Computed values

Ba3HfSn2O9 in P-3m1 was studied in LDA+U, where its computed energy gap equals 2.93 eV.
Within LDA, Mn$_{3}$N in P$\bar{6}$m2 (remark: without LO-TO splitting) is found to have a highest-frequency Γ mode without LO–TO splitting of 625 cm^-1.